gas-phase dissociative electron attachment e⁻ + Sc(OMe) → Sc + OCH3⁻ | ωB97M-V//ωB97X-D3(BJ) (remark: not checked against measurements) | thermochemical threshold energy at 0 K: 2.89 eV
hydrogenated amorphous carbon with 36 atomic percent hydrogen (simulated as C₉₆H₅₄), one CO molecule, at one cell's lowest site, centred 2.3 Å from the nearest atom of the undisturbed glass, closest contact O to H 2.38 Å, at rest | r2SCAN+rVV10 (remark: the glass is a bond-switching model; for the intact gas, which may also react with the glass) | Bader charge of the molecule: -0.06 e | bond length in the molecule: 1.141 Å | largest displacement of an atom of the glass: 0.18 Å | strain energy of the glass: 0.02 eV